First-principles data

magnesium manganese nitride MgMn$_{2}$N$_{2}$ [P4$_{2}$/nmc]
functional: r²SCAN
maximum local magnetic moment: 3.27 μ_B
μ_0M_s: 0.00 T
magnetic energy difference ΔE = E$_{other}$ − E$_{FM}$ (lowest-energy other order): -782 meV per magnetic atom

MnNbO4 [I41md]
functional: PBE+U
D$_{calc}$: 5.04 g/cm^3
observed: MnNbO4 (rutile, P42/mnm): density 5.02 g/cm³ (293 K, pycnometry)

Eu1 O6 Sb1 Sr2 [R$\bar{3}$]
functional: the free ion's multiplets
free-ion μ$_{eff}$ of the f ion at room temperature: 3.1 μ_B

rubidium silver selenide RbAgSe [P6$_{3}$/mmc]
functional: HSE
calculated band gap: 1.1 eV